{"compound": "magnesium gallium oxide", "space_group": "R3m", "method": "PBEsol", "volume [Å³ per atom]": 10}